Computed values

triclinic copper(II) tungstate, Mn replacing Cu, 1/4 substitution
functional: r²SCAN
remark: not the ground state
length of lattice vector a: 4.688 Å
cell parameter along the b axis: 4.890 Å
unit cell dimension c: 5.820 Å
average distance from the impurity site to the 4 nearest atoms: 1.971 Å
ΔV_atom/V_atom: -0.614 %

Mn2Ga [Fmmm]
functional: HSE06
magnetic moment per atom: 2.59 μ_B/atom
experimental value: Mn2Ga (D022, I4/mmm): saturation moment per atom 0.47 μB

CsAg₂Cl₃ [Cmcm, No. 63]
functional: SevenNet-l3i5 (machine-learned potential)
bulk modulus: 8 GPa

Hf₆PdIn₂ [P6̄2m, No. 189], neutral H interstitial, vs. pure elements, 27 atoms/cell
functional: HSE06
remark: doubtful: it includes the strain energy of another functional's geometry
defect formation energy: -0.78 eV

BaAlSiF [P4/nmm, No. 129], neutral Si vacancy, vs. pure elements, 32 atoms/cell
functional: HSE06
remark: doubtful: it includes the strain energy of another functional's geometry
defect formation energy: 1.34 eV

dhcp aluminium, neutral vacancy (site 2 of 2), vs. pure elements, 36 atoms/cell
functional: r2SCAN+D3(BJ)
remark: doubtful: it includes the strain energy of another functional's geometry
defect formation energy: 0.99 eV

CdSnS₂ [P4/mmm, No. 123], neutral S on the Sn site, supercell of 32 atoms
functional: rVV10
electronic density of states near the Fermi level (within about 0.4 eV): 0.237 states/eV per atom

Sn₃Ge₄Si₅ [Pm, No. 6], P replacing Ge (next to 2 Ge and 2 Si), 1/8 substitution
functional: PET-OMat-S (machine-learned potential)
substitutional energy: 0.38 eV

SrZn₂Al₅ [Immm, No. 71], (100) slab, thickness t = 10.4 Å
functional: vdW-DF3-opt2
remark: doubtful: it includes the strain energy of another functional's geometry
surface energy γ: 0.86 J/m²

CsNaPbF₆ [P312, No. 149], neutral H interstitial, supercell of 27 atoms
functional: evGW0@r2SCAN
computed HOMO-LUMO gap: 4.237 eV

MoPd₅ [P6̄2m, No. 189], (101̄0) slab, thickness t = 16.5 Å
functional: r²SCAN
electronic density of states near the Fermi level (within about 0.2 eV): 0.957 states/eV per atom

Hf₃Co₂Au₃ [P6̄2m, No. 189], (101̄0) slab, thickness t = 12.0 Å
functional: r²SCAN
surface energy γ: 2.39 J/m²